Relaxed structures from a DFT study of the aqueous cleavage of the Ta-N bond of TaO(OH)2-NHTaO(OH)2 (a cluster model of the oxidised surface of a nitride of Ta) by F⁻; 3 further explicit waters

They can include metastable forms and fragments. Learned potentials proposed many of the starting structures.

An intermediate (1 F, 11 H, 1 N, 9 O and 2 Ta atoms, charge -1, singlet), relaxed in B3LYP-D4 in a continuum of water:
24
pbc="F F F"
O -1.34 -1.435 0.817
Ta -0.805 0.632 1.912
O 0.546 -0.562 2.747
O -1.986 1.267 0.38
N 0.783 0.904 0.335
Ta 1.009 -0.03 -1.7
O 0.656 -1.808 -0.831
O -0.489 2.145 2.784
O 1.72 1.64 -2.433
F 2.868 -0.351 -1.053
O -2.351 0.02 3.017
O -0.839 0.441 -1.843
O 1.173 -0.915 -3.457
H 0.778 -1.411 2.344
H -2.193 2.213 0.379
H 0.722 1.906 0.125
H 1.374 -2.372 -0.51
H -2.149 -1.392 0.285
H 2.655 1.887 -2.464
H -0.61 -1.689 0.18
H -1.374 0.789 -1.07
H -2.769 -0.827 2.806
H 1.682 0.798 0.812
H 0.94 -1.849 -3.563

The products' complex (1 F, 11 H, 1 N, 9 O and 2 Ta atoms, charge -1, singlet), relaxed in B3LYP-D4 in a continuum of water:
24
pbc="F F F"
O 0.013 -0.699 -1.135
Ta -1.192 0.648 -0.434
O -1.732 -0.356 1.118
O -2.105 2.336 0.086
N -0.562 1.844 -2.37
Ta 1.714 -2.047 1.564
O -0.12 -2.106 2.413
O 0.472 1.508 0.327
O 2.941 -2.714 2.661
F 1.08 -3.681 0.623
O -2.718 0.184 -1.56
O 2.475 -1.65 -0.264
O 1.793 -0.156 2.004
H -0.547 1.25 -3.203
H -0.553 -2.973 2.427
H 0.376 2.24 -2.276
H -1.704 3.088 0.542
H 0.46 2.427 0.627
H -1.168 -1.023 1.595
H 0.952 -0.948 -0.985
H 3.119 -0.926 -0.296
H 1.317 0.5 1.428
H -1.19 2.625 -2.577
H -3.121 0.631 -2.316

The reactants' complex (1 F, 11 H, 1 N, 9 O and 2 Ta atoms, charge -1, singlet), relaxed in B3LYP-D4 in a continuum of water:
24
pbc="F F F"
O -0.874 1.481 0.576
Ta -1.126 0.332 -1.48
O -1.202 -0.577 -2.994
O 1.046 0.603 -1.493
N -0.538 -1.425 -0.18
Ta 1.055 -1.28 1.326
O 2.22 0.156 1.903
O -1.19 2.174 -2.157
O 2.168 -1.507 -0.357
F 1.608 2.211 0.346
O -2.965 0.104 -0.869
O 1.366 -2.801 2.175
O -0.476 -0.499 2.387
H 2.1 -2.325 -0.871
H 1.571 -0.217 -1.255
H -1.409 -1.721 0.269
H 2.088 1.002 1.391
H -1.121 2.926 -1.549
H -3.253 0.503 -0.033
H 0.038 1.889 0.601
H -0.892 0.865 1.353
H 1.358 1.305 -0.816
H -0.306 -2.171 -0.843
H -1.266 -1.029 2.569

A reactant or product on its own (4 H, 1 N, 3 O and 1 Ta atoms, singlet), relaxed in B3LYP-D4 in a continuum of water:
9
pbc="F F F"
N 0.069 0.441 -1.587
Ta 0.132 -0.044 0.331
O 1.755 0.379 0.857
O -0.222 -1.937 0.545
O -1.215 0.953 1.302
H 0.826 0.847 -2.136
H -0.763 0.307 -2.165
H 0.43 -2.572 0.88
H -1.012 1.626 1.971
